When an I dopant on a Te site (site 1 of 3) in Y3GeTe2 in C2/m (on 1 of 12 sublattice sites) is calculated with DFT-LDA (remark: doubtful: it includes the strain energy of another functional's geometry), the substitution energy E_sub is 0.68 eV.